r²SCAN run on PdSiV (Pnma) finished: average volume per atom = 14.2 A^3/atom
HSE06 run on Li3Mn2N6YZr2 (P3m1) finished: computed energy band gap = 1.22 eV
r2SCAN+rVV10 run on Mn3AlAs3 (Pnma) finished: magnetization M = 0.00 μ_B/atom
r²SCAN run on Fe3Ni (Fm-3m) finished: magnetization M = 2.35 μ_B/atom
r²SCAN run on Pd2MnIn (Pmma) finished: formation energy from the elements = -0.49 eV per atom
r2SCAN+rVV10 run on As3Au(1 1 4) slab (I-42d) finished: γ_surf = 0.44 J/m²
r²SCAN run on AlC2Pa2 (P4/nmm) finished: bulk modulus B = 161 GPa
HSE06 run on LaAuO3 (Pnma) finished: computed energy band gap = 2.68 eV